First-principles data

When the reaction MoCp(CO)(NO)* → MoCp(NO)* + CO* on Mo(110) is calculated with r²SCAN+rVV10//rev-vdW-DF2 (remark: this method puts whole depositions too far uphill), the reaction energy (each species adsorbed separately) is 0.84 eV.
When the breaking of the boron–oxygen bond of B(OH)F–OSi(OH)3, a molecular model of borosilicate glass, by HF together with the H3O⁺ ion in water (associative route in 1 M pre-associated etchant with 3 extra explicit solvent waters) is calculated with B3LYP-D4/C-PCM (remark: this method missed its lab check; rough, as its top isn't a saddle), the Gibbs energy rise at 25 °C (between the two points that set ωB97M-V's barrier) is 45.6 kJ/mol.
We ran r²SCAN+rVV10 on Gd/F co-doped HfO2 (antipolar o-phase, Pbca, 3.12% Gd on cation sites, 1.56% F on anion sites) (zero external stress, random alloy modelled by one Hf31GdO63F SQS) and found that its effective coordination number of Gd is 7.0, its mean bond length of Gd is 2.274 Å, its effective coordination number of Hf is 6.8, its mean bond length of Hf is 2.135 Å, its effective coordination number of O is 3.4 and its mean bond length of O is 2.135 Å.
When the reaction Si-C + HF → Si-F + H-C of one molecule with one Si-C bond in hydrogenated amorphous silicon carbonitride (a-SiCN:H, 21 at.% H, Si46N32C26H28 cell) (a single typical 1.91 Å bond between the attacked Si (bound to 2 N, 2 C) and the leaving C (bound to 1 H, 3 Si, angles to the bond 97°, 112°, 127°)) is calculated with r²SCAN on r²SCAN+rVV10 geometries (remark: barely checked against measurements; the glass is a bond-switching model; this glass's gap and easiest reactions may be those of defects; probably about 0.2 eV too low, to judge by coupled cluster on molecules), the transition-state energy (relative to the free gas and the empty glass) is 1.49 eV and the activation barrier (from the molecule's lowest state beside the bond) is 1.94 eV.
When [Sn(CH3N5)(OH)(H2O)2]+ in water (distorted seesaw, singlet, ligand bound by 1 ring N, protonated at ring N; ligand, in any protonation state: 5-aminotetrazolate) is calculated with B3LYP-D4/C-PCM with no outer waters, the highest harmonic wavenumber is 3822 cm-1.
When a pair of neutral S and Xe atoms in vacuum (lowest electronic state found, unrestricted calculation) is calculated with scalar-relativistic r²SCAN, the net number of unpaired spins (0.25 Å apart) is 2, the net number of unpaired spins (0.35 Å apart) is 2, the net number of unpaired spins (0.4 Å apart) is 2, the net number of unpaired spins (0.45 Å apart) is 2, the net number of unpaired spins (0.5 Å apart) is 2 and the net number of unpaired spins (0.6 Å apart) is 2.
When SiCl2N(C(CH3)(NCH3))(CH3)_ad → SiClN(C(CH3)(NCH3))(CH3)_ad + Cl_ad on NiSi2(111) (Si termination) is calculated with harmonic transition-state theory on RPBE//rev-vdW-DF2, the log10 of the forward rate constant in s⁻¹ (200 °C) is 7.2, the log10 of the forward rate constant in s⁻¹ (300 °C) is 8.1, the log10 of the forward rate constant in s⁻¹ (400 °C) is 8.8 and the log10 of the backward rate constant in s⁻¹ (300 °C, per site at unit coverages) is 5.6.
We ran HSE06 hybrid DFT on an O atom (bonded to 1 Si at 1.67 Å and 2 In at 2.09 to 2.24 Å; 2.7 Å from the defect's centre; 0.3 Å into the amorphous SiO2 from the interface) at an O vacancy with added 2 F (charge 0; 1.3 Å into the amorphous InGaZnO4 from the interface) in a stack of amorphous SiO2 on an amorphous InGaZnO4 substrate (remark: one small model of the interface) and found that its intrinsic-atomic-orbital (IAO) charge of O (ground state) is -0.86 e.
We ran r²SCAN with HSE06 band edges on Zr at the La position (Zr_La) in hexagonal La2O3 (space group #164) (optimal growth conditions for doping, Zr at -0.11 eV and La at -0.48 eV on a chemical-potential scale where the pure elements are 0) (remark: not checked against measurements) and found that its formation energy with Fermi level at valence band top (charge -1) is 6.23 eV.
When the reaction SiI4* → SiI3* + I* on Si-terminated tetragonal MoSi2(112) is calculated with harmonic transition-state theory on r²SCAN+rVV10//rev-vdW-DF2 (remark: the same calculation in rev-vdW-DF2 missed its lab check on barriers; the saddle is mainly another motion than the bond's breaking), the log10 of the backward rate constant in s⁻¹ (300 °C, per site at unit coverages) is 0.3 and the log10 of the reaction probability per collision from the gas (300 °C) is 0.0.
We ran B3LYP-D4/C-PCM on the first transition state in the aqueous cleavage of the In-N bond of [In(OH)3-NH2]⁻ (a cluster model of InN in an alkali) by HCl (3 further explicit waters, etchant at 1 mol/L, its parts already together, a path on which the metal first binds the new group; at this point: In-Cl forms) and found that its In-N distance (bond to the leaving group) is 2.210 Å, its magnitude of the imaginary frequency is 63 cm-1, its In-Cl distance (forming bond) is 3.275 Å and its angle between the forming bond and the bond to the leaving group is 70 degrees.
We ran HSE06 (partly with r²SCAN force constants) + T-matrix and Boltzmann transport on Cr at an interstitial site (Cr_i) in cubic BP (1e20 neutral defects per cm³ at 300 K, in the relaxation time approximation) (remark: the same calculation in r2SCAN missed its lab check; from a small supercell, whose images affect the defect strongly) and found that its phonon frequency (below which 50% of the heat is carried) is 3.0 THz and its phonon mean free path (below which 50% of the heat is carried) is 1000 nm.
When tetrakis(dimethylamido)zirconium adsorbed on a full inhibitor layer of bis(dimethylamino)dimethylsilane (bound by SiMe2(NMe2)2 → SiC4H12N* + C2H6N*; 1.1 per nm²) on bare TiN(100) (1.78 nm² cell, gas at 10 Pa) is calculated with transition-state theory on optB88-vdW//r²SCAN+rVV10 (remark: not checked against measurements; with estimated vibrations), the log10 of the equilibrium fractional coverage by the intact molecule, ignoring reactions (250 °C) is -6.2.
When wurtzite ZnO with H replacing O at the 180° domain wall on (21-30) (IDB* inversion domain boundary, kinks every 2½ unit cells, wall step by motion of these kinks, defect charge +1, 1 defect per 89 Å² of wall) is calculated with r²SCAN on r²SCAN+rVV10 geometries (remark: not checked against measurements; uncorrected for its images' field, which can attract the wall), the binding energy to the wall (positive if they attract) is 0.262 eV and the size of its energy difference between the two domains is 0.003 eV.
When Na at an interstitial site (Na_i) in t-HfO2 (chemical potentials referenced to the elemental phases) is calculated with r²SCAN with HSE06 band edges (remark: a lower state may be missing; not checked against measurements), the formation energy with Fermi level in mid gap is 1.64 eV and the most stable charge with Fermi level in mid gap is 1 e.
When a surface F atom (bonded to Si, and to Al of the adsorbate; level with the adsorbate-free surface's top heavy atom) beside reacted AlMe2Cl (split into CH3AlClF (with F from the slab, on F) and CH3 (on Si)) on F-terminated Si(100)-(2×1) (one F per dimer atom) (areal coverage of 0.85 per square nanometer) is calculated with r²SCAN+rVV10 (remark: other products may be lower), the bond length F-Si is 1.72 Å and the bond length F-Al (to the adsorbate) is 1.92 Å.
When *CH2CHCCH2 + *O → *CH2CCHCH + *OH on Rh(111) is calculated with r²SCAN+rVV10//rev-vdW-DF2 (remark: the same calculation in rev-vdW-DF2 missed its lab check; the slab's lower magnetic state isn't used), the activation barrier from the separately adsorbed reactants is 1.45 eV.
We ran r2SCAN meta-GGA on an O atom (bonded to 1 In, 1 Ga and 1 Zn; 2.81 Å from the defect) at an O vacancy holding one H (charge -1; as H on metal; the missing O was bonded to 2 In and 1 Ga; nearest metals Ga at 1.7 Å, In at 2.6 Å, Ga at 3.2 Å, Zn at 3.3 Å and In at 3.5 Å) in amorphous InGaZnO4 of low density (4.75 g/cm³) (remark: such values missed their lab check; a learned potential made the glass; it may ionize in a larger cell; metals trap two of the electrons, and in HSE06 such forms are almost never as stable as charge +1) and found that its quadrupole coupling C_Q of ¹⁷O is 5.38 MHz and its field-gradient asymmetry η is 0.13.
When the reaction Co(acac)* + H* → Co* + Hacac* on Co(0001) (Hacac: acetylacetone (enol), acac: acetylacetonate) is calculated with r²SCAN+rVV10//rev-vdW-DF2 (remark: this method puts whole depositions too far uphill), the reaction energy (each species adsorbed separately) is 0.95 eV.
We ran HSE06-D3(BJ)//r²SCAN+rVV10 on the reaction Zn* + 2 F* + 2 CO(g) → Zn vacancy + ZnF2(CO)2(g) at a top Zn atom (originally bonded to 4 F and 1 O) on surface-fluorinated wurtzite ZnO(10-10), θ(F) = 11.9 nm⁻² (lateral cell area of 1.34 nm²) (remark: not checked against measurements; the surface is metastable, as it has a lower form) and found that its overall reaction energy per atom removed is 2.16 eV.
We ran ωB97M-V//ωB97X-D3(BJ) on the unimolecular gas-phase decomposition of RhF2(OH) to RhF2 + OH (remark: not checked against measurements) and found that its bond dissociation energy at 0 K is 1.82 eV.
We ran r2SCAN meta-GGA on gallium-doped wurtzite Al0.67Sc0.33N (16.7% of cation sites) (film orientation (0001), -3% biaxial strain, single quasi-random Al24Sc16Ga8N48 supercell, mono-domain) (remark: not checked against measurements) and found that its elastic constant C11 is 332 GPa, its elastic constant C12 is 167 GPa, its elastic constant C13 is 136 GPa, its elastic constant C33 is 301 GPa and its elastic constant C44 is 74 GPa.
We ran DFT (PBEsol) on ZrO2 in the tetragonal P42/nmc phase with 12.5% tellurium substitution on the cation sublattice (zero external stress, random alloy modelled by one Zr28Te4O64 SQS) (remark: the same calculation in r2SCAN+rVV10 missed its lab check) and found that its energy relative to the polar Pca21 phase is 56.8 meV per formula unit.
When polar orthorhombic (Pca21) ZrO2 with La on 3.12% of the cation sites and F on 1.56% of the anion sites (stress-free, one quasi-random Zr31LaO63F cell) is calculated with r²SCAN+rVV10, the effective coordination number of La is 7.0, the mean bond length of La is 2.362 Å, the effective coordination number of Zr is 6.7, the mean bond length of Zr is 2.148 Å, the effective coordination number of O is 3.4 and the mean bond length of O is 2.149 Å.